Ba2ZnO2Cl2 (space group C2/m) was studied in M05, where its calculated Eg equals 6.7 eV.